Q: What does RPBE ΔSCF on r²SCAN+rVV10 geometries give for a surface Co atom (bonded to 9 Co, and to Mo of the adsorbate; level with the adsorbate-free surface's top heavy atom) beside reacted MoO2Cl2 (split into ClMoO2 (on Co) and Cl (on Co)) on uncovered (0001) face of cobalt (coverage 1.19 per nm²) (remark: its lab check passed, but had no case like this; its calibration, in a metal, may not carry over; other products may be lower; about the mean of a spin-split line)?
A: The EB(Co 2p3/2) (EF = 0, calibrated to one experimental line) is 778.41 eV.